Formula & Symmetry & System & Method & Result \\
\hline
HfTa₃Si₄ & Pmmm & - & r²SCAN & DOS within ~0.2 eV of EF 0.365 states/eV per atom \\
Ga2Al3NP4 & Cm & -1.5% biaxial strain in the (100) plane & GGA-PBEsol & electron effective mass m* 0.48 m₀ \\
Ga₂PAs & Cm & -1.6% [001] uniaxial strain & GGA-PBEsol & electron effective mass m* 0.16 m₀ \\
Pb₃ZnS₃Se & Pm & - & PET-MAD-S 1.6+D3(BJ) (machine-learned potential) & lowest zone-center optical phonon frequency (negative if imaginary) -25.60 cm⁻¹ \\